Calculated properties

MgMnAu2 in #123; PBEsol; volume 16.5 Å³ per atom
GaScAlN2P in #8; r2SCAN; volume 15.1 Å³ per atom